[DFT (r2SCAN)] a-InGaZnO₄ (cooling rate 3 K/ps), 11 O atoms (those within 4 Å of the defect) at an O vacancy (charge +2; the missing O was bonded to 2 In, 1 Ga and 1 Zn; nearest metals In at 2.4 Å, In at 2.5 Å, Zn at 2.5 Å, Ga at 2.9 Å and Ga at 3.4 Å) (remark: not checked against measurements; a learned potential made the glass; without the cell's charged background, about 0.2 eV higher per unit of positive charge): mean initial-state O 1s binding-energy shift (relative to the same atoms without the defect) = 0.06 eV
[DFT (r2SCAN)] amorphous 1:1:2 indium-gallium-zinc oxide, 12 non-hydroxyl O atoms (those within 4 Å of the defect) at interstitial H (charge +1; as a hydroxyl; nearest metals Zn at 2.4 Å, Zn at 2.6 Å, Zn at 2.9 Å, In at 2.9 Å and In at 3.4 Å) (remark: not checked against measurements; a learned potential made the glass; without the cell's charged background, about 0.2 eV higher per unit of positive charge): mean initial-state O 1s binding-energy shift (relative to the same atoms without the defect) = 0.16 eV
[DFT (r2SCAN)] amorphous 2:1:3 indium-gallium-zinc oxide, 90 O atoms, pristine, quenched model 2 (remark: not checked against measurements; a learned potential made the glass): mean initial-state O 1s binding-energy shift (of the 3 bonded to 1 Ga and 2 Zn, relative to the mean of all) = -0.21 eV, mean initial-state O 1s binding-energy shift (of the 3 bonded to 1 Ga and 3 Zn, relative to the mean of all) = 0.18 eV, mean initial-state O 1s binding-energy shift (of the 10 bonded to 2 In and 1 Ga, relative to the mean of all) = -0.07 eV, mean initial-state O 1s binding-energy shift (of the 6 bonded to 2 In, 1 Ga and 1 Zn, relative to the mean of all) = 0.21 eV, mean initial-state O 1s binding-energy shift (of the 3 bonded to 2 In and 1 Zn, relative to the mean of all) = -0.40 eV, mean initial-state O 1s binding-energy shift (of the 14 bonded to 2 In and 2 Zn, relative to the mean of all) = -0.08 eV
[DFT (r2SCAN)] amorphous 2:1:1 indium-gallium-zinc oxide, 12 O atoms (those within 4 Å of the defect) at an O vacancy holding one H (charge -1; as H on metal; the missing O was bonded to 2 In and 2 Zn; nearest metals Zn at 1.5 Å, Zn at 2.1 Å, In at 2.5 Å, In at 2.5 Å and In at 2.9 Å) (remark: not checked against measurements; a learned potential made the glass; it may ionize in a larger cell; metals trap two of the electrons, and in HSE06 such forms are almost never as stable as charge +1; includes a lasting rearrangement of the glass; without the cell's charged background, about 0.2 eV higher per unit of positive charge): mean initial-state O 1s binding-energy shift (relative to the same atoms without the defect) = 0.06 eV